Q: What does HSE12s give for hcp Au [P63/mmc] (remark: doubtful: it includes the strain energy of another functional's geometry)?
A: The energy relative to the fcc structure is 12.76 meV/atom.

Q: What does BEEF-vdW give for hexagonal close-packed Pb (started as C2/m) (remark: doubtful)?
A: The energy relative to the fcc structure is 12.30 meV/atom.

Q: What does vdW-DF-C09 give for Ir [R$\bar{3}$m] (remark: doubtful: it includes the strain energy of another functional's geometry)?
A: The energy relative to the fcc structure is 51.17 meV/atom.